Simulation summary

formula & space group & case & functional & remark & principal ¹⁷⁷Hf hyperfine value (smallest in size) [MHz] & principal ¹⁷⁷Hf hyperfine value (middle in size) [MHz] & principal ¹⁷⁷Hf hyperfine value (largest in size) [MHz] \\
\hline
monoclinic hafnium dioxide & #14 & V$_{\mathrm{Hf}}$ center, charge -3, spin 1/2, about C1 symmetry, nucleus: Hf with 7 O at 2.06 to 2.22 Å, 3.17 Å from the atom with the most spin & HSE & this charge is never the stable one; the isotropic part lacks core polarization & -3.38 & -3.43 & -3.78 \\
hafnium orthosilicate & #141 & N$_{\mathrm{O}}$ center, charge 0, spin 1/2, about Cs symmetry, nucleus: Hf with 7 O at 2.11 to 2.31 Å and 1 N at 2.27 Å, 2.27 Å from the atom with the most spin & HSE & the isotropic part lacks core polarization & -16.3 & -16.6 & -18.2 \\
hafnium zirconate & #7 & C$_{\mathrm{O}}$ center, polar orthorhombic phase, Hf and Zr in alternate (001) planes, charge +3, spin 1/2, on the O site with 2 Hf and 2 Zr at a mean 2.19 Å, about C1 symmetry, nucleus: Hf with 7 O at 2.03 to 2.25 Å, 3.2 Å from the atom with the most spin & HSE & the isotropic part lacks core polarization & 28.7 & 29.2 & 34.7 \\